Computed values

1. amorphous SiO2 with 4.1 OH per nm², (2,4-dimethylpentadienyl)(ethylcyclopentadienyl)ruthenium adsorbed on a full inhibitor layer of trimethoxy(propyl)silane (bound by Si(nPr)(OMe)3 + H* → SiC5H13O2* + CH4O; 2.8 per nm²), less one molecule per cell,, 1.45 nm² cell, gas at 10 Pa: transition-state theory on r2SCAN+rVV10 (remark: not checked against measurements; one patch of a glass that a learned potential made; the slab has a lower form; with estimated vibrations) common logarithm of the fraction of sites occupied by the intact molecule at equilibrium at 250 °C, disregarding reactions -7.0